DFT results

PBEsol ΔSCF on r2SCAN geometries predicts that Al-site Ir (Ir_Al) in alpha-Al₂O₃ (charge 0, atom: Al with 6 O at 1.84 to 2.02 Å, 2.6 Å from the defect) (remark: such values missed their lab check, which had only other elements) has a core-level Al 2p binding-energy shift (relative to the perfect crystal) of 0.23 eV.